{"compound": "GaN", "system": "Fe–Mg defect pair (Fe_Ga–Mg_Ga), charge 0, spin 2, about Cs symmetry, nucleus: Ga with 4 N at 1.94 to 1.99 Å, 3.18 Å from the atom with the most spin, mean of 2 alike", "method": "DD-PBE0 on HSE06 geometries", "⁶⁹Ga quadrupolar coupling constant CQ [MHz]": 14.3, "net spin within the atom's Voronoi cell [electrons]": 0.006}
{"compound": "β-Ga2O3", "system": "Li–N defect pair (Li_Ga–N_O), charge +1, spin 1, on the Ga site with 4 O at a mean 1.84 Å and the O site with 3 Ga at a mean 1.91 Å, about C1 symmetry, nucleus: Ga with 5 O at 1.92 to 2.04 Å and 1 N at 2.20 Å, 2.2 Å from the atom with the most spin", "method": "HSE", "remark": "the sign means little, as η is near 1", "⁶⁹Ga quadrupolar coupling constant CQ [MHz]": 17.1, "asymmetry parameter of the electric-field-gradient (EFG) tensor": 0.95}